First-principles data

Y2ScAlN4 (yttrium scandium aluminum nitride) (space group P2/m) by DFT-PBEsol -> wavenumber of the lowest-lying optical phonon at the Brillouin zone centre (negative if imaginary) 49.13 cm⁻¹